formula & system & functional & remark & activation energy for reaction out of the adsorbed state from the Arrhenius equation at 250 °C [eV] & log10[k(250 °C)/s⁻¹] for the adsorbed precursor state reacting & log10 of the backward rate constant (s⁻¹) at 250 °C & log10 of the fraction of impinging molecules that react at 250 °C \\
\hline
dehydrated surface of amorphous SiO$_2$ bearing strained, exposed Si centers and 1.4 free OH groups per square nanometer & reaction O-H* + Hf(NMe2)4 → O-Hf(NMe2)3* + HNMe2 (Hf(NMe2)4 = tetrakis(dimethylamido)hafnium) at a full inhibitor layer of butanethiol (bound by BuSH → C4H9S* + H*; 0.7 per nm²), lateral cell area 1.45 nm², under 10 Pa of gas & transition-state theory on HSE06-D3(BJ)//r²SCAN+rVV10 & not checked against measurements; from a constrained structure, not a true saddle; one patch of a glass that a learned potential made; the slab has a lower form; with estimated vibrations & 1.10 & 2.5 & 1.4 & -2.5 \\